Computed values

[HSE06 hybrid DFT] substitutional aluminum on the silicon site in the vicinity of the polar-face 4H-SiC/SiO2 interface, 3.2 Å from interface 1 toward the 4H-SiC bulk, Si face (0001) of 4H-SiC in contact with SiO2, C-coordinated site, CN = 4 (remark: one site in one model; a charge may be bound only by the small cell): net spin moment (charge state 0) = 1 μB, length of the Al atom's shortest bond, to C (charge state 0) = 1.976 Å, intrinsic atomic orbital (IAO) charge of the Al atom (charge state 0) = 0.79 e, largest Hirshfeld spin of one atom, on C (charge state 0) = 0.14 μB
[r2SCAN meta-GGA] an N dangling bond (backed by two Si) with added H near the interface of Si3N4 on the polar faces of Al0.25Ga0.75N, 3.4 Å into the amorphous Si3N4 from interface 2, the N face, (000-1), of Al0.25Ga0.75N against Si3N4 (remark: one site in one model; shallow levels aren't counted; a lower structure may be missing; a form with H as a separate proton is probably lower): stable charge across the gap of Al0.25Ga0.75N = 0.00 e
[PBEsol on HSE06 geometries] m-ZrO2, Nb atom occupying a Zr lattice site next to a H interstitial, charge +1, spin 1/2, about C1 symmetry, nucleus: O with 1 H at 1.93 Å, 1 Nb at 2.05 Å and 2 Zr at 2.10 to 2.16 Å, 2.05 Å from the atom with the most spin: isotropic ¹⁷O hyperfine coupling a = 3.69 MHz, axial ¹⁷O hyperfine coupling b (A∥ = a + 2b) = -3.10 MHz, quadrupole coupling eQVzz/h of ¹⁷O = -1.46 MHz, net spin on the atom (in its Voronoi cell) = 0.032 electrons
[r²SCAN on r²SCAN+rVV10 geometries] clean MgO(100), W atom (in F5W; bonded to 5 F, and to 2 O of the surface) of the adsorbed product of the step WF6 → WF5* + F*, 0.71 nm⁻² coverage (remark: the product may have lower forms): Bader charge of W (ground state) = 3.23 e
[RPBE on r²SCAN+rVV10 geometries] ferroelectric Pca2_1 Hf0.5Zr0.5O2(001) film sandwiched between W(110) electrodes under short-circuit conditions, 8 cation planes thick, ordered alloy, bcc W strained to fit the film, abrupt single-domain model, polarization counted from cubic fluorite, with Zr in place of all the outermost cations at its top interface, polarized toward the top interface (remark: the same calculation in HSE06 missed its lab check): electron barrier (interface that the polarization points away from) = 1.38 eV, electron barrier (interface that the polarization points toward) = 1.91 eV, hole barrier (interface that the polarization points away from) = 2.78 eV, hole barrier (interface that the polarization points toward) = 2.26 eV
[r²SCAN+rVV10//rev-vdW-DF2] reaction Al(CH3)3* → Al(CH3)2* + CH3* on Al-terminated RuAl(100) precovered with 2.5 (EtCp) per nm², in-plane cell area 1.61 nm² (remark: the same calculation in rev-vdW-DF2 missed its lab check on clean surfaces' barriers; the barrier may be far too high, as the path may not begin at the reactant's lowest pose; the saddle has no imaginary mode on a rigid slab; the layer rearranges into a higher form than its reference, and a lower one may exist; the search may have missed a lower arrangement of the layer; any barrier to entering the layer is left out): energy of the transition state relative to the gas-phase reactant = 0.02 eV
[harmonic transition-state theory on optB88-vdW//rev-vdW-DF2] reaction Ti(CH3)2Cp2* + H* → Ti(CH3)2(Cp)* + CpH* on Si/Ti-terminated Ti5Si3(0001) (remark: the same calculation in rev-vdW-DF2 missed its lab check on barriers; the program warned about an electronic state; a much lower path may exist; only an estimate, as no saddle converged): log10 of the forward rate constant in s⁻¹ (200 °C, per site at unit coverages) = -7.4, log10 of the forward rate constant in s⁻¹ (300 °C, per site at unit coverages) = -3.9, log10 of the forward rate constant in s⁻¹ (400 °C, per site at unit coverages) = -1.4, log10 of the backward rate constant in s⁻¹ (300 °C, per site at unit coverages) = -11.1
[HISS] nitrogen vacancy near the interface of (1-100)-oriented GaN with Si3N4, 2.5 Å deep in the a-Si3N4 layer measured from interface 2, bonded to 3 Si (remark: one site in one model; shallow levels aren't counted): stable charge with the Fermi level at the VBM of GaN = 3 e, stable charge with the Fermi level at the CBM of GaN = 0.00 e
[rev-vdW-DF2] low-cristobalite SiO2(101) (single-silanol coverage: 4.9 nm⁻²), band of the symmetric N-C stretch of CH3 bonded to N (the lower in wavenumber of 2 such; one mode per cell) at the reacting site after the step Hf-O-H* + SiH(NMe2)3 → Hf-O-SiH(NMe2)2* + HNMe2 (earlier: HfCl4 binds at O-H and loses Cl as HCl, then H2O replaces the grafted group's Cl with OH, releasing HCl (three times)), in-plane cell area of 1.6 nm² (remark: such values missed their lab check in r2SCAN+rVV10; the product may have lower forms): harmonic wavenumber = 927 cm-1
[RPBE//rev-vdW-DF2] the reaction CH3CHCH3* → CH3CHCH2* + H* on Al/Cu-terminated θ-CuAl2(101): activation barrier from the adsorbed reactant = 1.49 eV
[r²SCAN+rVV10] Si2N2O in non-crystalline form, reaction Si-N + HCl → Si-Cl + H-N of one molecule with one Si-N bond, at one 1.73 Å bond picked for a low transition state, with the attacked Si bonded to 1 O and 3 N, and the leaving N to 3 Si at angles of 93° and 156° to the bond, at the transition state (remark: a learned potential made the glass; the attacked bond doesn't fully break; a higher saddle may lie on the way): Bader charge of the attacked Si = 3.06 e, Bader charge of the leaving N = -2.13 e, Bader charge of the molecule's Cl = -0.69 e, Bader charge of the transferred H = 0.47 e
[r2SCAN meta-GGA] non-crystalline In-Ga oxide of metal composition In:Ga = 2:1, Ga atom (bonded to 6 O; 2.55 Å from the defect) at interstitial H (charge -1; as a hydroxyl; nearest metals Ga at 2.6 Å, In at 2.7 Å, In at 2.7 Å, In at 2.8 Å and Ga at 3.0 Å) (remark: not checked against measurements; a learned potential made the glass; it may ionize in a larger cell; metals trap two of the electrons, and in HSE06 such forms are almost never as stable as charge +1; without the cell's charged background, about 0.2 eV higher per unit of positive charge; with the core hole its sign may differ): initial-state Ga 1s binding-energy shift (relative to its element's mean in the defect-free film) = -0.04 eV, initial-state Ga 1s binding-energy shift (relative to the same atom without the defect) = 0.26 eV
[HISS] substitutional F on the O site in amorphous In-Zn-O (In:Zn = 1:1), O site originally coordinated by Zn (1.95 Å) and two In (2.05, 2.11 Å), EF at the CBM, referenced to ½F2 and ½O2 (remark: a learned potential made the glass; not checked against measurements; one site in one model; includes a lasting rearrangement of the glass): formation energy (charge +1) = -1.22 eV
[RPBE//rev-vdW-DF2] H loss from adsorbed Si3H8 to give SiH3SiHSiH3* and H* on the Ni/Si termination of NiSi(111) after preadsorption of 6.9 Cl atoms nm⁻², in-plane cell area 1.16 nm² (remark: the layer rearranges into a higher form than its reference, and a lower one may exist; no saddle was found on the path): energy of the proposed path's top above the separately adsorbed products = 0.87 eV
[optB86b-vdW on r²SCAN geometries] molybdenum phosphide (MoP) (space group P-6m2), interstitial Ir diffusion (remark: not checked against measurements): migration barrier (in all three dimensions) = 1.88 eV, solution energy at the highest saddle (against bulk Ir) = 7.39 eV
[transition-state theory on r²SCAN+rVV10] clean AlN(10-10), reaction SiH3(NiPr2) → SiH3* + NiPr2* (dissociative adsorption), A = 0.93 nm² per surface cell (remark: this method missed its lab check on barriers; a barrierless path may exist; a lower path may exist): log10 of the rate constant of crossing the barrier in s⁻¹ (from the adsorbed state, 100 °C) = 5.0, log10 of the rate constant of crossing the barrier in s⁻¹ (from the adsorbed state, 200 °C) = 6.6, log10 of the rate constant of crossing the barrier in s⁻¹ (from the adsorbed state, 300 °C) = 7.6, log10 of the rate constant of crossing the barrier in s⁻¹ (from the adsorbed state, 400 °C) = 8.3